First-principles data

CoW₂ (I4/mcm) by hybrid DFT (HSE06) (remark: without LO-TO splitting) => highest phonon wavenumber at q = 0 (without LO–TO splitting) 389 1/cm
AgCuGeS₂Te (Cm), (010) biaxial strain, ε = -1.5% by PET-MAD-S 1.6 (machine-learned potential) => mean atomic volume 23 Å³/atom
Pt₆TiSi₄ (P6̄m2) by hybrid DFT (HSE06) => lowest q = 0 optical phonon frequency ν_opt (minus sign if imaginary) 44.79 1/cm
CaSrBr₂ (R3̄m) by DFT (r2SCAN) => mean atomic volume 41 Å³/atom
TiWHf₂Si₄ (Pmm2) by DFT (PBEsol) => bulk elastic modulus 155 GPa
Sc6AlSnC2 (Fm-3m) by M06-SX => calculated VBM–CBM gap 0.0 eV
SnCa₃Sr₃S₈ (R3̄m) by rev-vdW-DF2 => mean atomic volume 26 Å³/atom
Ca₃S₂Se (P3̄m1) by WC (remark: doubtful: it includes the strain energy of another functional's geometry) => ΔH_f -2.2 eV atom⁻¹
Al₃InP₃As (P3m1) by hybrid DFT (HSE06) => calculated VBM–CBM gap 2.1 eV
TaTiSi (I4/mmm) by DFT (PBEsol) => calculated VBM–CBM gap 0.0 eV
Mn₃Ti₂La (P4/mmm) by DFT (r2SCAN) (remark: doubtful) => mean atomic volume 19 Å³/atom
CuAgCoTi (P4mm), at 4 GPa by DFT (r2SCAN) => mean atomic volume 13 Å³/atom
TiBaN₂ (P4/nmm) by DFT (r2SCAN) (remark: without LO-TO splitting) => highest phonon wavenumber at q = 0 (without LO–TO splitting) 801 1/cm
CaYAgSe3 (Cmcm) by DFT (r2SCAN) => ΔH_f -1.7 eV atom⁻¹
ZnAgSH (R3̄m) by MS0 => calculated VBM–CBM gap 1.9 eV
Rb2AsCl5 (I4mm) by DFT (r2SCAN) (remark: doubtful) => direction-averaged hole mass m_h (harmonic mean) 2.256 m_e